DFT results

compound, space group, method, mean Bader charge (Sr) [e], mean Bader charge (Ca) [e], mean Bader charge (Cu) [e], mean Bader charge (O) [e]
SrCaCuO3, C2/m, r²SCAN+U, 1.55, 1.56, 0.96, -1.36